Simulation summary

- Ir2PtNiAl4 [P4mm], Ru substituting for Ir (8-fold site), 1 in 8: HSE06 hybrid DFT density of states within about 0.4 eV of the Fermi level 0.196 states/eV per atom
- orthorhombic La5Ga2 [Ibam]: HSE12s density of states within about 0.4 eV of the Fermi level 0.925 states/eV per atom
- In5GaN6 [Cm]: GGA-PBEsol calculated gap between filled and empty levels 0.000 eV
- rhombohedral Mn3Fe2Co2(11-20) surface [R3m], 4.8 Å thick layer: MEAM (force field) surface energy 1.86 J/m2
- Rb2SnBr2Cl4 [I4/mmm]: rev-vdW-DF2 electron effective mass 0.38 m_e
- trigonal Ba3Ti2MnO9 [P-3m1], neutral O vacancy defect (Vac_O) (next to 1 Mn and 1 Ti), 30-atom supercell: GGA-PBEsol calculated gap between filled and empty levels 0.177 eV
- tetragonal PtNi4Cu4(100) surface [I4/mmm], 3.8 Å thick layer: r2SCAN meta-GGA (remark: doubtful: the reference from which the result counts may be unsound) surface energy 2.05 J/m2
- tetragonal ScHf2Pt2 [P4/mbm], Mg incorporated on the Sc sublattice (Mg_Sc), substitution level 1/6: GGA-PBEsol substitution energy 0.18 eV